First-principles data

Compound  Symmetry  Method  Remark  Enthalpy of mixing ΔH_mix from the P4/mmm end members BaYAg₂ and BaYLi₂ [meV atom⁻¹]
BaYLiAg  I4/mmm  WC  doubtful: it includes the strain energy of another functional's geometry  -25.76